DFT results

| Compound | Space group | Method | Result |
|---|---|---|---|
| rhombohedral Ra4NiRe2O12 | R-3m, No. 166 | r2SCAN+U | mh (∥ ab) 2.5 m0; hole effective mass along c 9.3 m0 |
| monoclinic La2IrGe | P21/m, No. 11 | DFT (r2SCAN) | volume 25.9 A^3/atom |
| tetragonal CsSrH2F | P4/mmm, No. 123 | DFT (r2SCAN) | volume 22.4 A^3/atom |
| Sr4ZnFe3O12 | Im-3m | r2SCAN+U | optical reflectivity R at 450 nm 40 %; optical reflectivity R at 550 nm 25 %; optical reflectivity R at 633 nm 25 %; optical reflectivity R at 650 nm 27 % |